DFT results

Calculations on the etch step (*O)2SiF2 + CF2(g) → (*O)SiF2-CF2-*O (CF2 inserting into the Si-O back bond) on OH-terminated α-quartz SiO2(0001) (geminal silanols, 9.7 OH/nm²) (in-plane cell area of 1.44 nm²) with r2SCAN+rVV10 yield a HOMO level of the slab before the etch step (E_vac = 0) of -8.17 eV, an E_LUMO (slab, before reaction, vs. vacuum) of -1.95 eV and a Δμz per cell (TS − initial surface, z pointing out of the surface) of 0.06 e Å. Calculations on the etch step (*Si)(*SiH)SiF2 + H2O(g) → (*SiH)SiF2(OH) + *SiH (H2O breaking the Si-Si back bond; once the site has reacted with 1 HF) on (110)-oriented silicon in which every top surface atom carries one H atom (in-plane cell area of 1.25 nm²) with r2SCAN+rVV10 (remark: its k-points omit Γ, so the gap may be too wide) yield a HOMO level of the slab before the etch step (E_vac = 0) of -5.50 eV and an E_LUMO (slab, before reaction, vs. vacuum) of -3.45 eV. Calculations on the etch step (*N)2(*NH)SiCl + HF(g) + HF(g) → (*N)2(*NH)SiF + HCl(g) + HF(g) (HF replacing Cl, with a second HF as the proton's relay) on β-Si3N4(0001) with 6.0 Cl and 6.0 NH per nm² (1.50 nm² cell) with r2SCAN+rVV10 (remark: one edge is a state of the slab's back) yield a HOMO level of the slab before the etch step (E_vac = 0) of -6.42 eV, an E_LUMO (slab, before reaction, vs. vacuum) of -1.85 eV and an E_HOMO of the reacted slab (E_vac = 0, any gas product removed) of -6.41 eV.